With r2SCAN meta-GGA, we obtain for SrCaGe2N2 [No. 11] a volume of 17.3 Å3/atom.
Calculations on the yttrium platinum aluminum germanide Y3PtAl3Ge2 [No. 189] with r2SCAN meta-GGA yield a volume of 19.8 Å3/atom.